- cubic Rb$_2$CaNiF$_6$ (Fm$\bar{3}$m, cubic): PBEsol+DMFT largest lasting moment of a d shell in the paramagnet 1.933 μB, largest instantaneous moment of a d shell 1.950 μB